Calculated properties

hexagonal In3AuNi2Mg3 (P-62m, no. 189) was studied in r2SCAN meta-GGA, where its resistivity–mean free path product along the worst axis equals 18.1 ×10⁻¹⁶ Ω m².

Within r2SCAN meta-GGA, orthorhombic Bi2Pd5 (Cccm, no. 66) is found to have a resistivity–mean free path product along the worst axis of 23.6 ×10⁻¹⁶ Ω m².

Within r2SCAN meta-GGA, rhombohedral Cu2SF (R-3m, no. 166) is found to have a resistivity–mean free path product along the worst axis of 27.4 ×10⁻¹⁶ Ω m².

Within r2SCAN meta-GGA, La5Pt6 (Cmmm) is found to have a resistivity–mean free path product along the worst axis of 21.4 ×10⁻¹⁶ Ω m².

monoclinic Ge2AsTe6 (C2/c, no. 15) was studied in r2SCAN+rVV10, where its resistivity–mean free path product along the worst axis equals 43.9 ×10⁻¹⁶ Ω m².

orthorhombic Al6Cu2Pt (Immm, no. 71) was studied in r2SCAN meta-GGA, where its resistivity–mean free path product along the worst axis equals 10.6 ×10⁻¹⁶ Ω m².

monoclinic BiSnPt2Ba (P21/m, no. 11) was studied in r2SCAN+rVV10, where its resistivity–mean free path product along the worst axis equals 30.1 ×10⁻¹⁶ Ω m².

Within r2SCAN meta-GGA, tetragonal PdW2Ta3 (P4/mmm, no. 123) is found to have a resistivity–mean free path product along the worst axis of 11.7 ×10⁻¹⁶ Ω m².

orthorhombic FeVP (Pnma, no. 62) was studied in r2SCAN meta-GGA, where its resistivity–mean free path product along the worst axis equals 125 ×10⁻¹⁶ Ω m².

Within r2SCAN meta-GGA, tetragonal GaRuY2 (P4/mmm, no. 123) is found to have a resistivity–mean free path product along the worst axis of 16.0 ×10⁻¹⁶ Ω m².

orthorhombic Mn2LaSrO6 (Imm2, no. 44) was studied in r2SCAN+U, where its resistivity–mean free path product along the worst axis equals 33.3 ×10⁻¹⁶ Ω m² and its transport spin polarization equals 100 %.

Within r2SCAN meta-GGA, orthorhombic MoNbZr (Imma, no. 74) is found to have a resistivity–mean free path product along the worst axis of 12.0 ×10⁻¹⁶ Ω m².

Within r2SCAN meta-GGA, monoclinic GaCoLa3 (C2/m, no. 12) is found to have a resistivity–mean free path product along the worst axis of 37.1 ×10⁻¹⁶ Ω m².

Within r2SCAN meta-GGA, Sc3TiIr4 (P4/mmm) is found to have a resistivity–mean free path product along the worst axis of 32.2 ×10⁻¹⁶ Ω m².

Within r2SCAN meta-GGA, Ni3Zn2Al8 (Cmmm) is found to have a resistivity–mean free path product along the worst axis of 15.8 ×10⁻¹⁶ Ω m².

orthorhombic Ga4Cu5Mg2 (Fmmm, no. 69) was studied in r2SCAN meta-GGA, where its resistivity–mean free path product along the worst axis equals 21.2 ×10⁻¹⁶ Ω m².